DFT results

At the rev-vdW-DF2 level, the band of the C-H stretch of CH2 bonded to C and Ir (the lower in wavenumber of 2 such; one mode per cell) at the reacting site after the step ZnEt* → Zn* + Et* (earlier: ZnEt2 dissociates at its bond to Et) on bare Ir(111) (1.0 nm² cell) (remark: the product may have lower forms) shows an average length of the stretching bonds of 1.108 Å. At the r2SCAN level, a Zn atom (with a share of the trapped electrons; neighbours O at 1.97, 2.12 and 2.18 Å; nearest metal Zn at 2.46 Å; 1.78 Å from the defect) at an O vacancy holding one H (charge -1; as H on metal; the missing O was bonded to 4 Zn; nearest metals Zn at 1.6 Å, Zn at 1.8 Å, Zn at 2.1 Å, Zn at 2.3 Å and Zn at 3.1 Å) in amorphous gallium-zinc oxide (1:5 Ga:Zn) (remark: such values missed their lab check; a learned potential made the glass; it may ionize in a larger cell; metals trap two of the electrons, and in HSE06 such forms are almost never as stable as charge +1) shows a QCC C_Q for Zn-67 of -28.7 MHz and an electric-field-gradient (EFG) asymmetry η of 0.43. According to HSE06, an added O atom (bonded to 1 Ga at 1.88 Å and 2 In at 2.15 to 2.16 Å; 6.4 Å into the amorphous InGaZnO4 from the interface) at interstitial O (charge -2; 6.4 Å into the amorphous InGaZnO4 from the interface) in a stack of non-crystalline Al2O3 layer over a non-crystalline InGaZnO4 underlayer (remark: one small model of the interface; includes a wider rearrangement of the stack) has an O IAO charge (ground state) of -0.83 e. At the PBE0-D3(BJ)//ωB97X-D3(BJ) level, the gas-phase ion-pair formation e⁻ + Ga(OH)(Me-amd)2 → Ga(OH)(Me-amd)⁺ + Me-amd⁻ + e⁻ (Me-amd: N,N'-dimethylacetamidinato) (remark: not checked against measurements) shows a 0 K thermochemical limit for the reaction of 7.75 eV. At the rev-vdW-DF2 level, the band of the rock of CH3 bonded to N (mixed with the antisymmetric N-C stretch of CH3 bonded to N; the 3rd highest in wavenumber of 3 such; 4 modes per cell) at the reacting site after the step N-H* + HfCp(NMe2)3 → N-Hf(C5H5)(NMe2)2* + HNMe2 on β-Si3N4(0001) with 6.0 NH2 and 6.0 NH per nm² (1.5 nm² cell) (remark: not checked against measurements; the product may have lower forms) shows an infrared intensity per cell for polarization perpendicular to the surface of 1.4 km/mol. According to r²SCAN + transition-state theory with a kT/h prefactor, a near-interface Si dangling-bond defect backed by one N and two C at nitrided SiO2 on 4H-SiC(11-20) (0.6 Å into the 4H-SiC from interface 1, total charge 0, reaction: Si• + H2O → Si-OH + H) (remark: one path at one site in one model; the bonds that change differ from those named; the reactants have a lower arrangement; not checked against measurements) has a log10 of the zero-point-energy-corrected forward reaction frequency in Hz (s⁻¹) at 125 °C of 6.7 and a log10 of the zero-point-energy-corrected forward reaction frequency in Hz (s⁻¹) at 400 °C of 9.5. At the rev-vdW-DF2 level, the band of the rock of CH3 bonded to C (the 2nd highest in wavenumber of 3 such; 2 modes per cell) at the reacting site before the step O-SiH2(NHtBu)* + H2O → O-SiH2(OH)* + tBuNH2 (earlier: SiH2(NHtBu)2 binds at O-H and loses NHtBu as tBuNH2) on amorphous InGaZnO4 surface carrying 6.9 × 10¹⁴ OH/cm² (1.2 nm² supercell) (remark: such values missed their lab check in r2SCAN+rVV10; one small patch, and a learned potential made the glass) shows an intensity-weighted mean harmonic frequency of 1026 cm⁻¹. According to r²SCAN+rVV10 on rev-vdW-DF2 geometries, an ordered monolayer of the alkyne C12H5F17 (R-C≡CH → RCC* + ½ H2, R = 1H,1H,2H,2H-perfluorodecyl) on bare RuAl(110) (2.28 molecules per nm², 2 per cell) (remark: not checked against measurements; r2SCAN+rVV10's magnetism here may be an artefact) has an energy change per molecule on reaction of the gas with the uncoated surface (negative if energy is released) of -3.10 eV and a work function of the unfunctionalized surface of 4.82 eV. At the DD-PBE0 on HSE06 geometries level, a defect pair of an Al-on-Zr substitution and a Ta-on-Zr substitution (AlZr–TaZr) in m-zirconium oxide (defect charge +1, electron spin 1/2, point symmetry ~C1) (remark: a lower, rearranged state exists) shows a spin population summed over all Al atoms of -0.01 electrons, a spin population summed over all O atoms of 1.03 electrons, a spin population summed over all Ta atoms of 0.00 electrons and a spin population summed over all Zr atoms of -0.03 electrons. At the DD-r²SCAN level, a defect pair of a N-on-O substitution and H at an interstitial site (N_O–H_i) in β-gallia (O site with Ga coordination number 3 and average bond distance 1.87 Å, supercell moment 1 μB for charge +1, 0 μB for charge 0, metastable atomic arrangement for charge 0) (remark: one charge is never the lowest (negative U); such values missed their lab check) shows a FWHM at 0 K of the luminescence from electron capture by a centre of charge +1 of 0.58 eV. At the r²SCAN with semicore states level, an O atom (bonded to 3 Ga at 1.88 to 2.08 Å) in amorphous indium-gallium oxide (1:5 In:Ga) (undefected host, quenched structure no. 5) (remark: such values missed their lab check; a learned potential made the glass) shows a ¹⁷O QCC (C_Q) of 4.26 MHz. At the HSE06 level, a defect pair of a F-on-O substitution and a Nb-on-Hf substitution (FO–NbHf) in monoclinic hafnium dioxide (charge +1, spin 1/2, on the O site with 3 Hf at a mean 2.08 Å, about C1 symmetry, nucleus: Hf with 7 O at 2.04 to 2.25 Å, 3.37 Å from the atom with the most spin) (remark: hardly checked against measurements for such a metal; the isotropic part lacks core polarization) shows a ¹⁷⁷Hf Fermi contact hyperfine interaction of 17.4 MHz and a dipolar ¹⁷⁷Hf hyperfine coupling constant T (A∥ = a_iso + 2T) of 0.54 MHz. At the r²SCAN on PBEsol geometries level, N interstitial at the 1/2⟨111⟩ screw dislocation in cubic tantalum metal (Ta) in Im-3m (b = 1/2⟨111⟩, line direction ⟨111⟩, defect spacing of 8.5 Å along the line) (remark: this method missed its lab check) shows a binding energy to the dislocation (positive = attractive) of 0.32 eV. At the DD-PBE0 on HSE06 geometries level, a defect pair of a Ge-on-Al substitution and a S-on-N substitution (GeAl–SN) in aluminum nitride (AlN) (charge +1, spin 1/2, about Cs symmetry, nucleus: S with 3 Al at 2.23 to 2.27 Å and 1 Ge at 2.34 Å, part of the defect, 2.34 Å from the atom with the most spin) (remark: this charge is never the stable one; the isotropic part lacks core polarization) shows a ³³S Fermi contact hyperfine coupling of -0.60 MHz and a b(³³S) [A∥ = a + 2b] of -0.32 MHz. At the RPBE level, migration of Te atoms through the bulk rhodium lattice (remark: the same calculation in r2SCAN missed its lab check) shows a relative energy of substitutional Te, referenced to the most stable Te state there of 0.00 eV and a ΔE(Te_Rh–V_Rh) vs. the lowest-energy Te configuration there of 1.16 eV. According to RPBE//r²SCAN+rVV10, initially unpassivated molybdenum (211) surface with bromine adsorbed to an areal density of 16.5 atoms/nm² (surface unit cell of 0.97 nm²) (remark: a rebuilt layer, which a real surface needn't reach; r2SCAN+rVV10 missed its lab check on level shifts; r2SCAN+rVV10's magnetism here may be an artefact) has a Φ of 5.29 eV and a Φ(modified) − Φ(unmodified) of 1.36 eV. According to r²SCAN on HSE06 geometries, Fe on Ga's site next to P on N's site in wurtzite GaN in P63mc (charge -1, spin 2, about Cs symmetry, nucleus: P with 3 Ga at 2.20 Å and 1 Fe at 2.25 Å, part of the defect, 2.25 Å from the atom with the most spin) has a net spin within the atom's Voronoi cell of 0.081 electrons. According to r²SCAN on PBEsol geometries, antisite mixing between the sublattices of orthorhombic scandium monosilicide (ScSi) in Cmcm (S_LRO = 0.75, versus 1 for the ordered crystal and 0 for random site occupancy) (remark: the lattice partly rebuilt itself on relaxing; a cell changed shape, which a film might not allow; not fully relaxed) has an approximate Sc share of the projected DOS at the Fermi level of 88 % and an approximate Si share of the projected DOS at the Fermi level of 12 %. At the PBEsol level, the band of the bend of OH bonded to Si (the higher in wavenumber of 2 such; one mode per cell) at the reacting site after the step O-H* + Si(nPr)(OMe)3 → O-Si(OMe)3* + C3H8 on amorphous SiO2 surface carrying 4.1 × 10¹⁴ OH/cm² (1.5 nm² supercell) (remark: such values missed their lab check in r2SCAN+rVV10; one small patch, and a learned potential made the glass; the product may have lower forms) shows a harmonic normal-mode frequency of 1247 cm⁻¹. According to r2SCAN, an O atom (bonded to 3 Ga; 3.81 Å from the defect) at interstitial H (charge +1; as a hydroxyl; nearest metals Ga at 2.3 Å, Ga at 2.4 Å, Ga at 2.7 Å, Ga at 2.9 Å and Ga at 3.0 Å) in amorphous gallium-zinc oxide (5:1 Ga:Zn) (remark: not checked against measurements; a learned potential made the glass; without the cell's charged background, about 0.2 eV higher per unit of positive charge; with the core hole its sign may differ) has an initial-state O 1s core-level shift (CLS) from the mean O binding energy in the defect-free film of 0.75 eV and an initial-state contribution to the O 1s binding energy shift, referenced to the same atom with no defect present of -0.05 eV. According to PBEsol, Sb diffusion along the Ru(0001)/Ti-terminated TiN(111) coincidence interface (commensurate 16:13 interface supercell, rotated 13.9°, TiN strained 0.3%/0.3%) (remark: the same calculation in r2SCAN missed its lab check; an idealized interface) has a segregation energy from the energetically most favorable site in bulk ruthenium (negative if exothermic) of -0.96 eV. According to RPBE on rescaled r²SCAN geometries, decohesion at a (111) layer of bismuth atoms substituting for copper in cubic copper (Cu) in Fm-3m (Bi coverage of the plane 18.09 atoms nm⁻² or 1 per primitive 1×1 cell, no net cell charge, cleavage through a 2.06 Å interlayer gap) (remark: not checked against measurements; the guests by themselves already part the crystal) has a rigid ΔW_sep per Bi atom (doped minus pure crystal) of -0.60 eV, an ideal cleavage strength (rigid separation, estimated at the opening where the r2SCAN stress peaks) of 4.02 GPa and a relative change in maximum cleavage stress with respect to the pristine crystal, estimated at the separation where the r²SCAN traction peaks of -76.8 %. According to HSE06 ΔSCF on r²SCAN+rVV10 geometries, a C atom (bonded to 3 H and C; one of 2 alike) of intact adsorbed ZnEt2 on hydroxylated (111) surface of MgO with a bridging OH coverage of 13.1 nm⁻² (surface coverage 1.09 nm⁻²) (remark: not checked against measurements) has a C 1s binding energy shift vs. C bonded to 3 H and C in gas-phase DEZ of -2.47 eV. According to optB88-vdW//rev-vdW-DF2, the reaction Al(C2H5)2(EtCp)* → Al(C2H5)2* + (EtCp)* on Al/Ir-terminated IrAl(110) (remark: the same calculation in rev-vdW-DF2 missed its lab check; an adsorbate's ring lies on the surface, and has nearly left its metal) has an activation energy from the adsorbed reactant of 0.64 eV.